{"formula": "YFe2B2", "sg": "I4/mmm, tetragonal", "xc": "DFT (r2SCAN)", "atomic volume [Å3/atom]": 11.9}
{"formula": "CsPaS3", "sg": "R-3m, rhombohedral", "xc": "r2SCAN+rVV10", "atomic volume [Å3/atom]": 32.2}
{"formula": "FePCl8", "sg": "Pbcm, orthorhombic", "xc": "r2SCAN+U+rVV10", "atomic volume [Å3/atom]": 27.7}
{"formula": "BaSrAl8Te14", "sg": "C2, monoclinic", "xc": "r2SCAN+rVV10", "calculated smallest direct band-gap energy E_g,dir [eV]": 1.52}
{"formula": "Li8Sb2O8(O2)", "sg": "P-1, triclinic", "xc": "hybrid DFT (HSE06)", "calculated energy gap [eV]": 4.20}
{"formula": "Cs6Te2BrCl", "sg": "P4mm, tetragonal", "xc": "r2SCAN+rVV10", "D_calc [g/cm3]": 3.92, "E_compound − E_competing phases [meV atom⁻¹]": 34, "E_coh per atom [eV atom⁻¹]": 2.85}
{"formula": "Na2Mo6O17", "sg": "Immm, orthorhombic", "xc": "DFT (r2SCAN)", "remark": "the magnetic order is undecided", "largest atomic magnetic moment [Bohr magnetons]": 0.14, "J_s [T]": 0.02, "spin polarization ratio at the Fermi energy (absolute value) [%]": 15}
{"formula": "NaLuMnSc2F12", "sg": "P1, triclinic", "xc": "DFT (r2SCAN)", "remark": "the magnetic order is undecided", "largest atomic magnetic moment [Bohr magnetons]": 4.37, "J_s [T]": 0.30, "energy of the lowest non-ferromagnetic order relative to the ferromagnetic state [meV per magnetic atom]": 0.0}